First-principles data

Hf10C9 (space group P-1) by r2SCAN => formation enthalpy -1.06 eV atom⁻¹
AlMo3Si2ON8H3 (space group Cm, monoclinic) by r2SCAN+D4 => formation enthalpy -1.06 eV atom⁻¹
TlAg6V5F36 (space group C2/m, monoclinic) by r2SCAN => formation enthalpy -2.38 eV atom⁻¹
Na2SrTeI2 (space group Ibam, orthorhombic) by r2SCAN+rVV10 => formation enthalpy -1.64 eV atom⁻¹
Cu2SbTe2 (space group R-3m) by r2SCAN => formation enthalpy -0.08 eV atom⁻¹
Cs2Li4SrGe24P24 (space group P4/m, tetragonal) by r2SCAN+rVV10 => formation enthalpy -0.21 eV atom⁻¹
LuNiGa4 (space group Cmcm, orthorhombic) by r2SCAN => formation enthalpy -0.52 eV atom⁻¹
RbK2PrV2O8 (space group P-3m1, trigonal) by r2SCAN => formation enthalpy -2.76 eV atom⁻¹
MgHfZr4N6 (space group P-3m1) by r2SCAN => formation enthalpy -1.82 eV atom⁻¹
Mg2Fe3Ni9P7 (space group P-6, hexagonal) by r2SCAN => formation enthalpy -0.57 eV atom⁻¹
MnCoAl2 (space group I4/mmm) by r2SCAN => formation enthalpy -0.35 eV atom⁻¹
Li4Mg9Ta2O16 (space group R-3m, rhombohedral) by r2SCAN => formation enthalpy -2.85 eV atom⁻¹
Ac3GeSe2 (space group Immm, orthorhombic) by r2SCAN => formation enthalpy -1.85 eV atom⁻¹
Ba3ThB24 (space group Im-3m) by r2SCAN => formation enthalpy -0.51 eV atom⁻¹
GeSb2Se4 (space group R3m) by r2SCAN+D4 => formation enthalpy -0.23 eV atom⁻¹
Mo4GaB4 (space group P-4m2, tetragonal) by r2SCAN => formation enthalpy -0.45 eV atom⁻¹